DFT results

Zn2H3(BF4) (Pmn21) / the Bethe-Salpeter equation (on r2SCAN's bands) / binding energy of the lowest singlet exciton by the Bethe-Salpeter equation 1.248 eV / height of the first bright exciton above the lowest singlet 232 meV / separation of the lowest singlet from the first that isn't dark 232 meV / total oscillator strength of the first bright exciton 5.92 per nm³ / best-polarised oscillator strength of the first bright exciton 17.8 per nm³ / height of the lowest singlet exciton above the lowest triplet 312.6 meV
tetragonal BaBiI (#129) / rev-vdW-DF2 / net magnetic moment 0.00 μB/atom
KCu3Se3 (Pm-3n) / r²SCAN / volume 22.1 Å³/atom
orthorhombic Li$_2$CaSiO$_4$ (#26) / r²SCAN / formation energy -2.90 eV/atom
hexagonal NaSr$_2$Cu$_2$I$_2$ (#187) / r²SCAN / density 4.48 g/cm³ / energy above competing phases 24 meV/atom / cohesive energy 3.02 eV/atom / states at Fermi level 0.31 per eV per atom
KAgCl2 (R-3m) / r²SCAN / static dielectric constant 7.3
monoclinic LaB$_2$C$_4$ (#15) / PBEsol, at 300 K with vibrations / volume at 300 K with vibrations by PBEsol 12.00 Å³ per atom
orthorhombic Ba$_2$BiVO$_6$ (#36) / GGA-PBEsol / formation energy -2.50 eV/atom
orthorhombic CaInBr$_3$ (#63) / HSE / calculated least direct gap 4.03 eV
Na3HO (R-3m) / rev-vdW-DF2 / density 1.88 g/cm³ / energy above competing phases 34 meV/atom
chalcopyrite CuBSe$_2$, temperature: 600, doping: 20 / scattering in proportion to the density of states in r2SCAN with spin-orbit coupling / Seebeck coefficient with 10²⁰ electrons per cm³ at 600 K, with scattering in proportion to the density of states -69 μV/K / Seebeck coefficient with 10²⁰ holes per cm³ at 600 K, with scattering in proportion to the density of states 92 μV/K
hexagonal ThIrSi (#187) / r²SCAN / formation energy -1.04 eV/atom